Q: What does r²SCAN give for F at the Ir(111)/TaN(0001) coincidence interface with N-terminated WC-type TaN (most stable site, one solute atom per 1.02 nm², matched at 16:13 surface cells, rotated by 13.9°, TaN strained by 2.7% and 2.7%) (remark: an idealized interface, with no sites tried inside the TaN)?
A: The solute-to-nearest-Ir distance for the F solute is 1.95 Å, the solute-to-nearest-N distance for the F solute is 2.26 Å, the net Bader charge of the F solute is -0.62 e and the V_Voronoi of the F solute is 19.7 Å3.